amorphous 3:1:1 indium-gallium-zinc oxide, O atom (neighbours Ga at 1.92 Å (which has 5 O), In at 2.08 Å (4 O), Zn at 2.09 Å (5 O), In at 2.22 Å (6 O)), defect-free, quenched sample 8 / r2SCAN (remark: not checked against measurements; a learned potential made the glass) / O 1s binding energy shift in the initial-state approximation, relative to the O mean in the pristine film: 0.53 eV
fluorinated m-ZrO2(-111) with 18.0 F/nm², ligand transfer F* + TiCl4 → Cl* + TiFCl3, which hands Cl to a top Zr atom (originally bonded to 5 F and 3 O; already with 2 Cl in place of as many F), 1.33 nm² cell / r²SCAN+rVV10 (remark: not checked against measurements; other bonds change too; the starting surface has a lower form; the surface is metastable, as it has a lower form) / adsorption energy of the unreacted molecule (negative = exothermic): -1.13 eV
a-Ga-Zn-O (cation ratio Ga:Zn = 5:1), O atom (bonded to 2 Ga and 1 Zn; 3.24 Å from the defect) at an O vacancy (charge +2; the missing O was bonded to 2 Ga and 1 Zn; nearest metals Ga at 1.8 Å, Zn at 2.4 Å, Ga at 2.5 Å, Ga at 3.2 Å and Ga at 3.5 Å) / r2SCAN (remark: such values missed their lab check; a learned potential made the glass) / ¹⁷O quadrupolar coupling constant C_Q: 4.62 MHz / asymmetry parameter η of the electric field gradient tensor: 0.27
amorphous In-Zn oxide (In:Zn = 1:1), O atom (bonded to 3 In and 1 Zn; 3.56 Å from the defect) at interstitial H (charge +1; as a hydroxyl; nearest metals In at 2.6 Å, In at 2.7 Å, In at 2.8 Å, Zn at 3.0 Å and In at 3.1 Å) / LAK on r²SCAN geometries (remark: such values missed their lab check; a learned potential made the glass) / ¹⁷O quadrupolar coupling constant C_Q: -1.95 MHz
otherwise bare GaN(10-10), reaction Zn(C2H5)2(g) + NH2* → NH(ZnC2H5)* + C2H6(g) (exchange with a surface group; the two bonds swap partners) at a surface Ga atom, a neighbouring N bears H, 1.32 nm² cell / HSE06-D3(BJ)//r²SCAN+rVV10 (remark: not checked against measurements; a barrierless path may exist; a higher saddle may lie on the way; the saddle covers only a later part of the step; the saddle covers only part of the step) / reverse activation barrier measured from the adsorbed final state: 0.44 eV
uncovered AlN(10-10), band of the antisymmetric C-H stretch of CH3 bonded to N (mixed with the C-H stretch of CH3 bonded to N; the 3rd highest in wavenumber of 3 such; 2 modes per cell) at the reacting site after the step Hf(NMe2)4 → Hf(NMe2)3* + NMe2*, 0.9 nm² cell / PBEsol (remark: not checked against measurements; the product may have lower forms) / IR intensity per cell with the field normal to the surface: 34 km/mol
amorphous In-Ga-Zn oxide (In:Ga:Zn = 1:4:1), O atom (bonded to 1 In, 2 Ga and 1 Zn; 2.57 Å from the defect) at an O vacancy (charge +2; the missing O was bonded to 1 In, 2 Ga and 1 Zn; nearest metals Ga at 1.9 Å, Zn at 2.2 Å, In at 2.3 Å, Ga at 2.4 Å and Ga at 3.5 Å) / HSE06 on r²SCAN geometries (remark: such values missed their lab check; a learned potential made the glass; includes a lasting rearrangement of the glass) / ¹⁷O quadrupolar coupling constant C_Q: -3.06 MHz
4H-carborundum, Ru_i center, net spin 1 μB at charge -1 and 0 μB at charge -2 / DD-r²SCAN / ε(−/2−) − E_v: 2.63 eV / E_c − ε(−/2−): 0.87 eV
α-cristobalite SiO2(101) with 4.9 single silanols per nm², band of the symmetric C-H stretch of CH3 bonded to Si (3 modes per cell) at the reacting site before the step O-SiMe3* + [AlMe2(OiPr)]2 → O-Al2Me3(OiPr)2* + SiMe4 (earlier: SiMe3(NMe2) binds at O-H and loses NMe2 as HNMe2), 1.6 nm² cell / r²SCAN+rVV10 (remark: such values missed their lab check in r2SCAN+rVV10) / intensity-weighted band center in the harmonic approximation: 3008 cm⁻¹ / anharmonic wavenumber estimated from a Morse potential: 2882 cm⁻¹ / harmonic frequency with H replaced by D: 2162 cm⁻¹
TiN(001)/m-HfO2(010)/TiN(001) (+7.5 O/nm²), N atom (bonded to 5 Ti at 2.01 to 2.20 Å; 2.9 Å from the defect's centre; 2.5 Å into the electrode from the electrode's outer plane) at interstitial O (2.4 Å into the electrode from the electrode's outer plane) in a stack / r²SCAN ΔSCF (remark: atoms' shifts narrowly missed their lab check; one small model of the interface; includes a wider rearrangement of the stack) / N 1s core-level shift relative to the same atom in the defect-free structure: -0.19 eV
HCOO on Ir(100) / rev-vdW-DF2 / q_ads (Bader): -0.47 e / Δφ on adsorption at 1.19 nm² per adsorbate: -0.45 eV / top harmonic vibrational frequency of the adsorbed species: 2984 cm⁻¹
reaction AlH(iPr-amd)* → AlH* + iPr-amd* on Al-terminated NiAl(100), iPr-amd: N,N'-diisopropylacetamidinate / rev-vdW-DF2 (remark: this method missed its lab check; the barrier may be too low, as DFT didn't follow the whole path) / forward barrier E_a,fwd, referenced to the adsorbed reactant: 0.83 eV
hafnium dioxide, O primary knock-on atom (PKA), monoclinic baddeleyite structure, axes a < b < c, β = 99°, bonded to 3 Hf, 192-atom cell at 0 K, kicked along [-0.48 0.21 1], 46° from pointing at a bonded neighbour, on a line that passes 1.1 Å from the O atom 2.5 Å ahead, one trajectory after a recoil of 88.7 eV / RPBE on r²SCAN geometries (remark: not checked against measurements; the pseudopotentials are a few % off in the closest collision) / max. PE over trajectory frames (perfect lattice taken as zero): 61.64 eV
HfO2 (polar orthorhombic Pca2₁) doped with La on 12.5% of the cation sublattice and charge-balanced by vacancies on 3.12% of O sites, clamped to the polar phase's (001) plane at 0% biaxial strain, in its own lowest orientation, one quasi-random Hf28La4O62 cell / r2SCAN (remark: not checked against measurements) / energy relative to the polar orthorhombic Pca2_1 film: 0.0 meV per formula unit
Ge4Se3S (P-1), interstitial Li, an ordered alloy / DD-RSH-CAM (remark: a lower state may be missing; this method missed its lab check) / highest thermodynamically stable charge state: 1 e / lowest value of q among the stable charge states: 0.00 e
reaction Rh(C2H4)2(acac)* → Rh(C2H4)(acac)* + C2H4* on Rh(211) precovered with 7.3 CO per nm², 1.78 nm² cell, acac: acetylacetonate / RPBE//rev-vdW-DF2 (remark: the barrier may be far too high, as the path may not begin at the reactant's lowest pose; a lower path may have been missed; DFT didn't follow the whole path; the reactant is unbound in this method, so this means little) / forward barrier E_a,fwd, referenced to the adsorbed reactant: 2.95 eV
amorphous 1:2:1 indium-gallium-zinc oxide, O atom (bonded to 2 In and 2 Ga; 2.86 Å from the defect) at an O vacancy holding one H (charge -1; as H on metal; the missing O was bonded to 1 In and 2 Ga; nearest metals Ga at 1.9 Å, In at 2.0 Å, Ga at 2.5 Å, Zn at 2.7 Å and In at 3.1 Å) / HSE06 on r²SCAN geometries (remark: such values missed their lab check; a learned potential made the glass; metals trap two of the electrons, and in HSE06 such forms are almost never as stable as charge +1; includes a lasting rearrangement of the glass) / ¹⁷O quadrupolar coupling constant C_Q: -2.29 MHz
single Mg adatom at a triangular-microfacet step edge (B step) on the (111) face of Au / transition-state theory on PBEsol with r²SCAN+rVV10's prefactor (remark: the same calculation in r2SCAN+rVV10 missed its lab check on barriers; the prefactor is assumed, and may be tenfold off; only a scale, as the barrier is under 3 kT) / frequency per pathway of exchange descent at the step edge at 250 °C: 1.3e+11 s⁻¹ / frequency per pathway of exchange descent at the step edge at 400 °C: 2.4e+11 s⁻¹
bare rutile TiO2(110), ordered monolayer of the carboxylic acid C13H26O2 (R-COOH → RCOO* + H*, R = dodecyl, H* on a surface anion), 2.61 molecules per nm², 1 per cell / BEEF-vdW on rev-vdW-DF2 geometries (remark: this kind of calculation missed its lab check; sensitive to the slab's thickness; such changes were mostly too negative) / work function change upon coating (vacuum level shift, no band bending): -1.38 eV
Cl-terminated Ge(001)-(2×1) except at the reaction site, reaction SbH3(g) → SbH2* + H* (dissociative adsorption) at the two atoms of one dimer (bare Ge and bare Ge), 2.56 nm² cell / transition-state theory on RPBE//r²SCAN+rVV10 (remark: r2SCAN+rVV10 missed its lab check on barriers) / log rate (base 10, s⁻¹ per free site) with the gas at 1 Torr as the initial state, at 300 °C: -0.4 / log rate (base 10, s⁻¹ per free site) with the gas at 1 Torr as the initial state, at 400 °C: 0.0 / log rate (base 10, s⁻¹ per free site) with the gas at 1 Torr as the initial state, at 500 °C: 0.3 / log₁₀ of the first-order rate constant for reaction from the adsorbed state, in s⁻¹, at 300 °C: 7.0 / log₁₀ of the first-order rate constant for reaction from the adsorbed state, in s⁻¹, at 400 °C: 7.8 / log₁₀ of the first-order rate constant for reaction from the adsorbed state, in s⁻¹, at 500 °C: 8.5
Σ5 (310)[001] symmetric tilt grain boundary in fluorite CoSi2 with Ru at the Co site, 1.12 solute atoms per nm² / PBEsol + Landauer transport (remark: the same calculation in r2SCAN missed its lab check on pure metals' clean boundaries; a lower structure may exist; may not be converged) / excess specific resistance relative to the clean boundary: 0.030 fΩ m² / AR: 2.25 fΩ m² / average probability of electron reflection: 64.6 % / conductance per area from the Landauer formula: 0.2866 ×10¹⁵ S/m²
α-aluminium oxide, Ta_i center, in the growth that favours it most, with chemical potentials relative to the elements of 0 eV for Ta / r²SCAN with HSE06 band edges (remark: a lower state may be missing; the guest may have taken a host atom's site; an unsure finite-size correction; not checked against measurements) / formation energy in the +5 charge state with the Fermi level at the valence band maximum: -11.34 eV
the aqueous oxidation of the Ge-Si bond of Ge(OH)-Si at a corner of a ten-atom cage cut from silicon and capped with H, as on a (111) face, with Si elsewhere (a cluster model of SiGe) by peracetic acid, 3 further explicit waters, etchant at 1 mol/L, multistep oxidation / r²SCAN-D4/SMD//B3LYP-D4 (remark: this method missed its lab check; ωB97M-V's barriers for Ge and SiGe are far above those from measured etch rates) / ΔG‡ at 25 °C (maximum rise in G from the reactants or any prior minimum): 68.8 kJ mol⁻¹ / common logarithm of the transition-state theory (TST) rate per bond per second in 1 molar etchant at 25 °C: 0.7
uncovered β-Ga2O3 (010) surface, ordered monolayer of the amine C4H11N (R-NH2 → RNH2*, R = butyl), 2.91 molecules per nm², 2 per cell / rev-vdW-DF2 (remark: this kind of calculation missed its lab check; such tilts were far too large; includes a rearrangement of the surface) / average inclination of the tails to the substrate normal: 68.5 deg
a-Ga-Zn-O (cation ratio Ga:Zn = 2:1), O atom (neighbours Ga at 1.81 Å (which has 4 O), Ga at 1.91 Å (5 O), Zn at 1.99 Å (4 O)), defect-free, quenched sample 4 / HSE06 ΔSCF on r²SCAN geometries (remark: not checked against measurements; a learned potential made the glass) / O 1s core-level binding energy shift relative to the O average in the defect-free film: -0.22 eV
CdF2(111) facet, reaction CdI* + F* + SiI4(g) → CdI2* + SiFI3(g) at a top Cd atom (originally bonded to 7 F), 1.50 nm² cell / rev-vdW-DF2//r²SCAN+rVV10 (remark: not checked against measurements; a state may be metastable) / reaction energy of ligand uptake: -1.53 eV
bare Al(111), band of the antisymmetric Al-O stretch of O bonded to three Al (mixed with the Al-O stretch of O bonded to Al and Mo; the higher in wavenumber of 2 such; one mode per cell) at the reacting site after the step MoO2Cl2 → MoOCl2* + O*, 1.1 nm² cell / PBEsol (remark: the product may have lower forms) / mean length of the bonds involved in the stretch: 1.839 Å
transition state for the protolysis reaction IrCl3 + (CH3)3CNH2 → Ir((CH3)3CNH)Cl2 + HCl in the gas phase, triplet path / ωB97X-D3(BJ) / d(Ir–Cl) of the breaking bond: 2.53 Å / MBO of the breaking Ir–Cl bond: 0.38 / d(H–N) of the breaking bond: 1.86 Å / MBO of the breaking H–N bond: 0.09 / Ir-N distance (forming bond): 1.93 Å / Mayer bond order (MBO) of the Ir–N bond being formed: 1.01
(100)-oriented Si slab with a 2×1 reconstruction and every dimer atom singly terminated by H, one impact of a neutral 5 eV H atom, incident along the normal, aimed at a point 0.1 Å from the highest Si atom, on a line that passes 0.58 Å from H 1.4 Å above the top and 0.10 Å from Si at the top, slab at 0 K, at the moment of the greatest force on the projectile / PBEsol on r²SCAN geometries (remark: not checked against measurements; one trajectory, not a mean) / potential energy relative to the slab at rest and the projectile at infinity: 2.44 eV
cubic Zn4SeS3 (P-43m), Ba_Zn center, an ordered alloy / DD-RSH-CAM / d_min(Ba–S), q = +1: 2.86 Å / Ba off-site displacement, q = +1: 0.58 Å / d_min(Ba–S), q = 0: 2.84 Å / Ba off-site displacement, q = 0: 0.29 Å
amorphous Ta2O5 bearing 4.7 OH groups per square nanometer, Ti atom (in C4H12N2Ti; bonded to 2 N, and to 3 O of the surface) of the adsorbed product of the step O-H* + O-Ti(NMe2)3* → (O)2Ti(NMe2)2* + HNMe2 (earlier: Ti(NMe2)4 binds at O-H and loses NMe2 as HNMe2), coverage 0.79 per nm² / HSE06 ΔSCF on r²SCAN+rVV10 geometries (remark: its lab check passed, but had no case like this; one small patch, and a learned potential made the glass; the surface is metastable, as it has a lower form; its calibration, in a metal, may not carry over; the product may have lower forms; less sure for a transition metal in a compound) / Ti 2p3/2 BE (vs. E_vac of the adsorbate-free surface, one-point calibration to experiment): 460.97 eV
gaseous AsH(vinyl), name: hydrido(vinyl)arsenic / binary-encounter-Bethe (BEB) theory on G0W0 levels//ωB97X-D3(BJ) (remark: this method missed its lab check) / peak electron-impact total ionization cross section (TICS): 9.93 Å²